DFT results

1. CaPbTi2O6 (space group P4mm): DFT (PBE) energy relative to the I4mm phase -2.27 meV/atom
2. cubic SnP: r2SCAN meta-GGA (remark: doubtful: it includes the strain energy of another functional's geometry) energy relative to the I4mm phase 5.31 meV/atom
3. Pb2ZrTiO6 (space group P4mm): DFT (PBE) energy relative to the I4mm phase -11.50 meV/atom